{"compound": "MgSn₃Se₂Te₂", "space_group": "R3m", "method": "PET-OMat-S (machine-learned potential)", "VRH shear modulus G [GPa]": 13.63, "Young's modulus (Voigt–Reuss–Hill average) [GPa]": 35.83, "elastic stiffness constant C11 [GPa]": 55.27, "elastic stiffness constant C12 [GPa]": 25.89, "elastic stiffness constant C13 [GPa]": 24.30, "elastic stiffness constant C33 [GPa]": 37.21}
{"compound": "W₂TaGe₆", "space_group": "C222", "method": "PET-OMat-S (machine-learned potential)", "VRH shear modulus G [GPa]": 90.43, "Young's modulus (Voigt–Reuss–Hill average) [GPa]": 228.1, "isotropic Poisson ratio (VRH)": 0.261, "isotropic aggregate VP [km s⁻¹]": 4.932, "polycrystalline shear wave velocity [km s⁻¹]": 2.803, "θD from elastic constants [K]": 369.9}
{"compound": "IrTi₅", "space_group": "Cmmm", "method": "PET-OMat-S (machine-learned potential)", "VRH shear modulus G [GPa]": 31.15, "Young's modulus (Voigt–Reuss–Hill average) [GPa]": 86.58, "isotropic Poisson ratio (VRH)": 0.390, "isotropic aggregate VP [km s⁻¹]": 4.811, "polycrystalline shear wave velocity [km s⁻¹]": 2.047, "θD from elastic constants [K]": 273.0}
{"compound": "Al₃In₃Sb₂As₄", "space_group": "P3m1", "method": "MACE-MPA-0 (machine-learned potential)", "VRH shear modulus G [GPa]": 23.07, "Young's modulus (Voigt–Reuss–Hill average) [GPa]": 60.55, "elastic stiffness constant C11 [GPa]": 90.83, "elastic stiffness constant C12 [GPa]": 37.88, "elastic stiffness constant C13 [GPa]": 32.16, "elastic stiffness constant C33 [GPa]": 97.62}